{"compound": "molybdenum (Mo)", "space_group": "Im-3m, No. 229", "system": "B_i-H_i defect pair, 108-site cell, pair separation 2.51 Å, 2 common host neighbours, B with 6 and H with 4 Mo neighbours", "method": "RPBE on rescaled r2SCAN geometries", "remark": "not checked against measurements", "binding energy (positive if they attract) [eV]": 0.066}
{"compound": "Cu", "space_group": "Fm-3m", "system": "Rh-H pair (Rh on Cu's site and interstitial H), 108-site supercell, 1.67 Å apart, sharing 3 host neighbours, H beside 3 Cu", "method": "r2SCAN meta-GGA", "remark": "not checked against measurements", "binding energy (positive if they attract) [eV]": 0.006}
{"compound": "ruthenium (Ru)", "space_group": "P6_3/mmc, No. 194", "system": "interstitial-substitutional C-Cl pair, with Cl replacing Ru and displaced from the ideal lattice site,, supercell with 96 lattice sites", "method": "PBEsol on rescaled r2SCAN geometries", "remark": "not checked against measurements; may include binding to the vacancy beside Cl; the interaction reaches far, so further shells and periodic images may matter", "binding energy (of the most stable configuration found, positive if they attract) [eV]": 0.556}